Computed values

At the r2SCAN level, trigonal SrCa2Mg6N6 (space group P-3m1) shows an average volume per atom of 13.5 A^3/atom.